With SevenNet-l3i5+D3(BJ) (machine-learned potential), we obtain for Li3AgBr4 (R-3m) a Voigt–Reuss–Hill shear modulus of 13.82 GPa, a VRH-averaged elastic modulus E of 36.49 GPa, an elastic stiffness coefficient c11 of 53.58 GPa, an elastic stiffness coefficient c12 of 21.70 GPa, an elastic stiffness coefficient c13 of 23.77 GPa and an elastic stiffness coefficient c33 of 59.68 GPa.
With PBEsol, we obtain for InAlO3 (R3c) (+1.5% biaxial strain in the (0001) plane) an elastic strain energy of 6.147 meV per atom and a half-trace of the in-plane stress tensor (compression negative) of 6.612 GPa.
With GFN1-xTB (tight binding), we obtain for ordered Al0.5Ga0.5As0.5P0.5 (Pmm2) (-1.2% biaxial strain in the (010) plane) an elastic strain energy of 2.593 meV per atom and a half-trace of the in-plane stress tensor (compression negative) of -1.581 GPa.
Calculations on Y2ReO5 (P4/n) with r²SCAN+D3(BJ) yield an atomic volume of 13 Å³/atom.
With PET-OMat-S (machine-learned potential), we obtain for TiTaO4 (Pmn21) a Voigt–Reuss–Hill shear modulus of 83.67 GPa, a VRH-averaged elastic modulus E of 217.8 GPa, a Poisson's ratio (Hill) of 0.301, a polycrystalline P-wave velocity of 6.458 km s⁻¹, a transverse wave speed cT in a polycrystalline solid of 3.443 km s⁻¹ and a θD^el of 507.6 K.
With LDA, we obtain for Os4Li3Si3 (C2/m) an atomic volume of 12 Å³/atom.
Calculations on Bi2SSeTe (R3m) (R3m order with 50% unlike pairs) with r²SCAN (remark: doubtful: it includes the strain energy of another functional's geometry) yield an energy per atom referenced to the R3m-ordered phase with 100% unlike pairs of 0.426 meV per atom.
Calculations on TaCo3 (R-3m) (+4.5% uniaxial strain along [0001]) with PBE yield a calculated band gap of 0.0 eV.
With rSCAN, we obtain for MgIn2O4 (I4/mmm) a calculated band gap of 0.0 eV.
Calculations on diopside (CaMgSi2O6) with mBJ yield a calculated smallest direct gap of 7.325 eV.
Calculations on Mg4TiSiO8 (F-43m) with PBE yield a ΔHf of -2.8 eV atom⁻¹.
With r²SCAN, we obtain for thorianite (ThO2) a reciprocal of the direction-averaged inverse hole effective mass of 1.234 m₀.